DFT results

1. substitutional P on Si sites at the (110) twin boundary of MnP-type NiSi, substituting for Si 3.3 Å from the boundary plane, one solute atom per 0.68 nm²: DFT-r2SCAN (remark: not checked against measurements) impurity segregation energy with respect to a substitutional lattice site in bulk NiSi (negative if bound) 0.04 eV
2. dried amorphous SiO2, with strained, exposed Si and 1.4 free OH per nm², Cl atom (in Cl3Zr; bonded to Zr; one of 3 alike) of reacted ZrCl4 (split into Cl3Zr (on O) and Cl (on Si)), coverage 0.69 per nm²: HSE06 ΔSCF on r2SCAN+rVV10 geometries (remark: its lab check passed, but had no case like this; one small patch, and a learned potential made the glass; the surface is metastable, as it has a lower form; other products may be lower) BE(Cl 2p3/2) relative to E<sub>vac</sub> of the surface prior to adsorption (single-line experimental calibration) 205.26 eV
3. amorphous indium gallium zinc oxide with an atomic ratio of In:Ga:Zn = 4:2:3, O atom (bonded to 2 In and 2 Zn; 2.78 Å from the defect) at an O vacancy holding one H (charge +1; as H on metal; the missing O was bonded to 3 In and 1 Zn; nearest metals In at 2.1 Å, In at 2.3 Å, Zn at 2.3 Å, In at 2.4 Å and Zn at 3.2 Å): LAK on r2SCAN geometries (remark: such values missed their lab check; a learned potential made the glass) oxygen-17 quadrupolar coupling C_Q 2.43 MHz
4. Zr(cyclo[CCHCHCHCH])(CH3)2Cp adsorbed on Si-terminated ZrSi2(021) (axes c < a < b): RPBE//rev-vdW-DF2 (remark: the same calculation in rev-vdW-DF2 missed its lab check) E<sub>f</sub> [reference phases: Zr(s), CH<sub>4</sub>(g), H<sub>2</sub>(g)] 12.96 eV
5. Si(111) capped by a monolayer of F, one on each topmost Si, etch step (*Si)2SiF2 + HF(g) → (*Si)SiF3 + *SiH (HF breaking the Si-Si back bond; once the site has reacted with 1 F2), 1.15 nm² cell: transition-state theory on rev-vdW-DF2//r2SCAN+rVV10 (remark: r2SCAN+rVV10 missed its lab check on barriers; an adsorbed atom starts beneath the surface) log10 of the reaction rate per free site (s⁻¹) from the gas at 1 Torr and 25 °C -15.0, log10 of the reaction rate per free site (s⁻¹) from the gas at 1 Torr and 250 °C -7.5, log10 of the reaction rate per free site (s⁻¹) from the gas at 1 Torr and 600 °C -3.4, log10 of the rate constant (s⁻¹) from the adsorbed state at 25 °C -7.6
6. one Mn atom on free-standing monolayer h-BN with an isolated B vacancy, rim-substituted by 3 O atoms, where it lands, in a periodic sheet of 71 atoms: r2SCAN+rVV10 top filled electronic level, measured from the vacuum level on the side where the atom sits -3.46 eV, LUMO energy relative to the vacuum level on the atom's side -1.99 eV
7. monoclinic HfO<sub>2</sub>, Si<sub>Hf</sub>-Mg<sub>Hf</sub>, charge -2: DFT-r2SCAN partial charge q from Bader analysis of one O atom 3.0 Å away from the defect center, the lower in signed value of 2 types there -1.48 e, Bader charge of one O atom 3.0 Å from the defect center (higher value of the 2 types at that distance) -1.31 e, q<sub>Bader</sub>(Hf) for one atom 3.1 Å from the defect center 2.62 e, q<sub>Bader</sub>(O) for one atom 3.3 Å from the defect center -1.30 e, q<sub>Bader</sub>(O) for one atom 3.6 Å from the defect center -1.37 e, q<sub>Bader</sub>(O) for one atom 3.7 Å from the defect center -1.29 e
8. one Pt atom on free-standing pristine monolayer h-BN, at 6% biaxial tension, at the transition state for passing through: r2SCAN+rVV10 absolute out-of-plane displacement from the sheet mid-plane 1.23 Å, Bader charge of Pt -0.16 e, site-projected moment of Pt (Hirshfeld scheme) 0.00 μ_B, M<sub>tot</sub> 0 μ_B, minimum Pt–B separation 1.98 Å, minimum Pt–N separation 2.06 Å